| formula | symmetry | system | theory | result | observed |
|---|---|---|---|---|---|
| trisodium phosphate (Na3PO4) | P21/m, monoclinic | - | r2SCAN | ΔH_f -2.4 eV atom⁻¹ | Na3PO4 (P-421c): formation enthalpy -460 kcal/mol, or -2.49 eV/atom (298 K) |
| ThPt4Pb | F-43m, cubic | - | PET-MAD, harmonic (on a structure that the potential relaxed and DFT didn't) | lowest Γ-point optical phonon frequency from a machine-learned potential (negative if imaginary) -39 cm-1; MLIP highest zone-center phonon frequency without the non-analytical correction 215 cm-1; MLIP-predicted frequency of the softest cell-doubling mode (negative for an unstable mode) -39 cm-1; largest imaginary phonon frequency from a machine-learning potential (given as negative, 0 if none) -39 cm-1; phonon ω_max (MLIP) 215 cm-1 | - |
| HfNI | Pmmn | - | DD-RSH-CAM with spin-orbit coupling | calculated excess of the smallest direct bandgap over the fundamental bandgap at the DD-RSH-CAM level 0.00 eV | - |
| TlPb2Nb3O10 | C2/m, monoclinic | - | r2SCAN | density ρ 7.70 g/cm³; formation energy with respect to competing phases 0 meV/atom; atomisation energy per atom 5.83 eV atom⁻¹ | - |
| Pa2O3N | P-4m2, tetragonal | - | PBE | magnetic moment 0.2 μ_B/atom | - |
| Ca2Mo3N7 | P-421m | - | r2SCAN | atomic volume 15 Å³ per atom | - |
| PbBeSiO4 | Cc, monoclinic | - | r2SCAN | ΔH_f -2.6 eV atom⁻¹ | - |
| CsCd4As2I3 | P-4m2 | - | r2SCAN | density ρ 5.06 g/cm³; formation energy with respect to competing phases 22 meV/atom; atomisation energy per atom 2.11 eV atom⁻¹ | - |
| Cs2Nb3ReO12 | R3 | - | r2SCAN | calculated smallest direct gap 2.45 eV | - |
| B27 hafnium monoboride | - | - | r²SCAN+rVV10 | density ρ 12.25 g/cm³; formation energy with respect to competing phases 11 meV/atom; atomisation energy per atom 7.30 eV atom⁻¹; N(E_F) 0.37 per eV per atom | density 12.19 g/cm³ (orthorhombic) |
| Li8Ca3MgF16 | P4/nmm | - | r2SCAN | atomic volume 10 Å³ per atom | - |
| MgGa3Ge | P4/nmm | - | r2SCAN | solar absorptance of a flat surface 22 %; −Re(ε)/Im(ε) at a wavelength of 250 nm 3.32; reflectivity at 250 nm 84 %; visible light transmittance of a film 10 nm thick 6 % | - |
| Sc2Ag2C | P-3m1, trigonal | - | r2SCAN | density ρ 6.03 g/cm³; formation energy with respect to competing phases 60 meV/atom; atomisation energy per atom 4.64 eV atom⁻¹; N(E_F) 0.34 per eV per atom | - |
| NaBF4 | I-42m | - | r2SCAN | electronic contribution to the dielectric constant 1.76; lowest optical phonon frequency at Γ 119 cm-1; highest zone-centre phonon wavenumber with the longitudinal-optical (LO) correction 1156 cm-1 | - |
| YZnH | P4/nmm, tetragonal | - | PBEsol | magnetic moment 0.0 μ_B/atom | - |
| LiLuTl6 | Fm-3m, cubic | - | isotropic Eliashberg theory in PBEsol | isotropic Eliashberg T_c 2.3 K | - |
| RbAu2 | P6/mmm, hexagonal | - | r²SCAN+rVV10 | atomic volume 29 Å³ per atom | - |
| WTcIr2 | Pmm2, orthorhombic | compare: structure | PBEsol | E_g (PBEsol) 0.00 eV | - |
| La4MgO6Te | P4/mmm, tetragonal | - | r2SCAN | density ρ 6.22 g/cm³; formation energy with respect to competing phases 81 meV/atom; atomisation energy per atom 6.39 eV atom⁻¹ | - |
| RhSbAs | P21/c, monoclinic | - | r²SCAN+rVV10 | ΔH_f -0.6 eV atom⁻¹ | - |
| CaSnI4 | Pmma, orthorhombic | - | r2SCAN | m*_DOS,e 1.37 m_e; minimum directional electron effective mass 0.08 m_e; CB to CB+1 separation ΔE at the CBM k-point 1.43 eV; hole density-of-states effective mass 0.95 m_e; minimum eigenvalue of the hole effective-mass tensor 0.33 m_e; effective hole mass m_h* along the direction of largest mass 0.95 m_e | - |
| PbGa2SiS6 | P1 | - | r²SCAN+rVV10 | density ρ 4.16 g/cm³; formation energy with respect to competing phases 16 meV/atom; atomisation energy per atom 4.03 eV atom⁻¹ | - |
| SrAu2Si2 | I4/mmm, tetragonal | - | r2SCAN | density ρ 9.00 g/cm³; formation energy with respect to competing phases 7 meV/atom; atomisation energy per atom 4.12 eV atom⁻¹; N(E_F) 0.30 per eV per atom | - |
| BaNiO3-type barium titanium selenide | - | - | r2SCAN | magnetic moment 0.0 μ_B/atom | - |